Compound  Case  Method  Remark  Core-level O 1s binding-energy shift (relative to its element's mean in the defect-free film) [eV]
amorphous InGaZnO4 of low density (5.24 g/cm³)  O atom (neighbours Ga at 1.90 Å (which has 4 O), Ga at 1.96 Å (3 O), Ga at 1.99 Å (4 O); 2.03 Å from the defect) at an O vacancy (charge 0; the missing O was bonded to 2 Ga and 1 Zn; nearest metals Ga at 1.7 Å, Ga at 1.8 Å, Zn at 1.9 Å, Zn at 2.9 Å and Zn at 3.6 Å)  r2SCAN ΔSCF  not checked against measurements; a learned potential made the glass  0.47